DFT results

Task: estimate the PET-OMat-S (machine-learned potential) result for ordered W0.75Mo0.25Ge0.25Si1.75 (space group Pm, No. 6).
Answer: bulk modulus 206 GPa

Q: What does PBE give for Pb2ZrSnO6 (space group R3m, No. 160)?
A: The lattice constant a is 5.888 Å, the lattice constant c is 14.67 Å, the density is 8.146 g/cm³ and the mean distance to the nearest neighbour is 2.139 Å.

Q: What does SevenNet-l3i5+D3(BJ) (machine-learned potential) give for Sc3InAlN5 (space group Cm)?
A: The bulk modulus is 209 GPa.

Q: What does MACE-MPA-0 (machine-learned potential) give for ordered Hf0.5Ti0.5Si0.5Ge0.5O4 (space group I-4m2, No. 119)?
A: The elastic constant C44 is 70.84 GPa.

Q: What does PBEsol give for ordered In0.75Al0.25N (space group Pm, No. 6)?
A: The shear modulus (Hill average) is 64.63 GPa, the Young's modulus (Hill average) is 169.4 GPa, the Poisson's ratio (Hill average) is 0.310, the Vickers hardness (empirical estimate) is 9.759 GPa and the longitudinal speed of sound in a polycrystal is 6.110 km/s.

Task: estimate the HSE06 result for a sheet of Zr2Se3Te (on the lattice of W2Se3Te) (remark: doubtful: this k-mesh is coarse for a metal).
Answer: work function 4.95 eV

Task: estimate the PBEsol result for Co2Cu2Al (space group Imm2, No. 44) (-1.5% strain applied along the [100] axis).
Answer: density of states within about 0.2 eV of the Fermi level 0.655 states/eV per atom, spin polarisation near the Fermi level -39.80 %, largest spin moment on one atom 1.578 μB and energy relative to the unstrained cell 1.386 meV/atom

Task: estimate the r²SCAN result for a sheet of Hf2S3Se (remark: doubtful: it includes the strain energy of another functional's geometry).
Answer: formation energy -1.75 eV/atom

Q: What does PBE give for InGaAl2O6 (space group R3) (at 4 GPa)?
A: The lattice constant a is 5.052 Å, the lattice constant c is 13.46 Å, the density is 5.601 g/cm³, the mean distance to the nearest neighbour is 1.927 Å, the shortest distance from Ga to its first shell of neighbours is 1.929 Å and the longest distance from Ga to its first shell of neighbours is 2.109 Å.

Q: What does PBE give for LiCo2O4 (space group P2/m, No. 10) (uniaxial ε_[010] = +1.5%, ε⊥ = 0) (remark: doubtful)?
A: The net magnetic moment is 0.14 μB/atom.

Q: What does PBE+D3(BJ) give for Ni3TeP3Cl3 (space group R3, No. 146) (uniaxial ε_[0001] = +1.6%, ε⊥ = 0)?
A: The mean distance to the nearest neighbour is 2.258 Å, the shortest distance from Ni to its first shell of neighbours is 2.124 Å and the longest distance from Ni to its first shell of neighbours is 2.413 Å.

Task: estimate the PBE result for AlGa2N3 (space group Cc) (-1.5% uniaxial strain along [100], other dimensions held).
Answer: hole mass (harmonic mean over directions) 0.522 m_e, energy relative to the unstrained cell 2.732 meV/atom and uniaxial stress, positive in tension -5.216 GPa

Task: estimate the PET-OMat-S (machine-learned potential) result for In6AlP3Sb4 (space group R3m).
Answer: bulk modulus 44 GPa

Task: estimate the LDA result for MnFe2Pt4Ni5 (space group Pmm2, No. 25) (biaxial ε∥ = +1%, (100) plane).
Answer: lattice constant a 3.577 Å, lattice constant b 3.676 Å, lattice constant c 11.09 Å, density 14.12 g/cm³, mean distance to the nearest neighbour 2.537 Å and shortest distance from Fe to its first shell of neighbours 2.500 Å

Task: estimate the GFN1-xTB (tight binding) result for a two-dimensional (2D) nanosheet of ordered MoSe0.5S1.5 (uniaxial strain of -2.4% parallel to the shortest primitive vector).
Answer: mean electron effective mass 0.57 m_e

Experimentally, unstrained EuO (NaCl type, Fm-3m) has a saturation moment per atom of 3.4 μB (0 K).
Q: What does LDA give for EuO (europium monoxide) (space group Fm-3m, No. 225) (-1% strain applied along the [111] axis)?
A: The net magnetic moment is 3.45 μB/atom.

In experiments on CoPd (Fm-3m), the saturation moment per atom is 1.16 μB (extrapolated to 0 K and infinite field, magnetic induction).
Task: estimate the WC result for L10 CoPd.
Answer: net magnetic moment 1.11 μB/atom

Task: estimate the HSE06@PBE result for ordered In0.5Ga0.25Al0.25N (space group Fmm2, No. 42).
Answer: calculated band gap 1.72 eV

Q: What does r²SCAN give for WTiO4 (space group Cmmm, No. 65) (biaxial ε∥ = -2%, (010) plane) (remark: doubtful: it includes the strain energy of another functional's geometry)?
A: The energy relative to the unstrained cell is 5.705 meV/atom.

Q: What does PBEsol give for ordered Ba0.5Sr0.5Sb2O6 (space group P2/m, No. 10) (uniaxial ε_[100] = +2.25%, ε⊥ = 0)?
A: The mean distance to the nearest neighbour is 2.084 Å, the shortest distance from Sb to its first shell of neighbours is 2.004 Å and the longest distance from Sb to its first shell of neighbours is 2.038 Å.

Task: estimate the PBE result for Nd2Zn3Tl3 (space group Pmmm, No. 47) (biaxial ε∥ = +1.6%, (010) plane).
Answer: density of states within about 0.2 eV of the Fermi level 1.316 states/eV per atom, spin polarisation near the Fermi level 38.84 %, largest spin moment on one atom 3.182 μB, energy relative to the unstrained cell 1.870 meV/atom and mean in-plane stress, positive in tension 0.607 GPa

Q: What does MACE-MPA-0 (machine-learned potential) give for KCaSnNbO6 (space group F-43m, No. 216) (remark: without LO-TO splitting)?
A: The highest zone-center phonon frequency is 824 cm-1.

Q: What does r²SCAN give for cubic Ba2BiSbO6 (biaxial ε∥ = +2.4%, (001) plane)?
A: The calculated band gap is 2.01 eV.

Task: estimate the LDA result for AuCu2 (space group P-3m1, No. 164) (-3% strain applied along the [0001] axis).
Answer: lattice constant a 2.748 Å, lattice constant c 6.017 Å, density 13.67 g/cm³, mean distance to the nearest neighbour 2.485 Å, shortest distance from Cu to its first shell of neighbours 2.410 Å and longest distance from Cu to its first shell of neighbours 2.748 Å